{"compound": "La2AgSi3", "space_group": "Fmmm", "system": "Ba substituting for La (next to 4 Ag and 8 Si), 1 in 8", "method": "HSE", "density of states within about 0.4 eV of the Fermi energy [states/eV per atom]": 0.351}
{"compound": "YRh₆Si₄", "space_group": "P6̄m2", "system": "Pd_Rh (4-fold site), 1 out of 18", "method": "r²SCAN", "density of states within about 0.4 eV of the Fermi energy [states/eV per atom]": 0.345}
{"compound": "Sc6Ge2PS3", "space_group": "C2/m", "system": "neutral Ge vacancy, 36-atom cell", "method": "GGA-PBEsol", "density of states within about 0.4 eV of the Fermi energy [states/eV per atom]": 0.339}
{"compound": "(0001) D019 Ni₃In surface", "system": "film thickness 10.4 Å", "method": "LDA", "density of states within about 0.2 eV of the Fermi energy [states/eV per atom]": 1.379, "spin polarisation of the electronic states near the Fermi level [%]": -40.41, "max. atomic spin moment ms [μB]": 0.235}
{"compound": "MgScGa", "space_group": "P63/mmc", "system": "(10-10) surface, 8.2 Å film", "method": "GGA-PBEsol", "E_surf [J/m²]": 1.69}
{"compound": "(101̄1) Pt₂Au₃ surface", "space_group": "R3̄m", "system": "film thickness 4.9 Å", "method": "r²SCAN", "calculated energy gap [eV]": 0.00}
{"compound": "Mg₂Au₃Bi", "space_group": "P4/mmm", "method": "GGA-PBEsol", "density of states within about 0.4 eV of the Fermi energy [states/eV per atom]": 0.379}
{"compound": "In3AlP3Sb", "space_group": "Pm", "system": "neutral Al-on-Sb antisite, 32-atom cell", "method": "GW (G₀W₀@r²SCAN)", "remark": "doubtful: the k-points may have missed a band edge, or a crossing of bands", "calculated max. energy gap near EF [eV]": 0.522, "calculated energy gap between occupied and unoccupied states [eV]": 0.522}